compound; space group; theory; result
Be₃Ge₂SiAs₆; Fdd2; r²SCAN+rVV10; ΔEf -0.26 eV atom⁻¹
monoclinic barium bismuthate; C2/m; HSE06; computed lowest direct bandgap 1.78 eV
Al₄Sb₂Te₃; Imm2; HSE06; computed band gap Eg 1.58 eV
Ca4Nb2O9; P21/c; r²SCAN; mean atomic volume 12.8 A^3/atom
ScZrW₂MoC₅; Pm; LDA; magnetization M 0.00 Bohr magnetons per atom
MgSnI₄; P2/m; r²SCAN; mean atomic volume 40.1 A^3/atom
Sc₆Nb₃C₈; P1̄; r²SCAN; "ρ 4.92 g/cm^3; energy relative to competing phases 16 meV/atom; energy of cohesion 6.84 eV atom⁻¹; total DOS at the Fermi energy 0.15 per eV per atom"
MnCoOsAl; F-43m; r²SCAN; bulk modulus B 199 GPa